Simulation summary

| compound | symmetry | theory | shear modulus G [GPa] | Young's modulus [GPa] |
|---|---|---|---|---|
| AlHS | Pnnm | r2SCAN+D4 | 18 | 40 |